Simulation summary

| Compound | Symmetry | System | observed | Functional | Result |
|---|---|---|---|---|---|
| layered LiCoO2 | R-3m | - | bulk modulus = 149 GPa | r2SCAN meta-GGA | K_0 164 GPa |
| Co7Cu3 | Amm2 | uniaxially strained by -1% along [010] | - | PET-OMat-S (machine-learned potential) | strain energy per atom 0.802 meV/atom; uniaxial normal stress (compression negative) -2.370 GPa |